First-principles data

Hf2LaKO6 (Fm-3m, cubic)
functional: GGA-PBE
heat of formation: -3.13 eV/atom

ScAl3O6 (P-3m1), -3% biaxial strain in the (0001) plane, other dimensions held
functional: HSE
theoretical min. direct gap: 6.657 eV

InPd3 (Pm-3m, cubic)
functional: r²SCAN
incompressibility: 160 GPa

InSe (I4/mcm, tetragonal)
functional: r²SCAN
theoretical min. direct gap: 0.228 eV
measured: InSe (hexagonal layered): smallest direct gap = 1.4 eV